* CsSrUCl6 [P-31c]: r2SCAN+U average volume of cesium atoms by Bader partitioning 40.6 Å3, average volume of strontium atoms by Bader partitioning 19.2 Å3, average volume of uranium atoms by Bader partitioning 22.0 Å3, average volume of chlorine atoms by Bader partitioning 37.7 Å3